Compound; System; Theory; net Bader charge of one nitrogen atom located 3.4 Å from the centre of the defect [e]
β-Si3N4; niobium incorporated on the silicon sublattice, charge state +1; DFT-r2SCAN; -2.31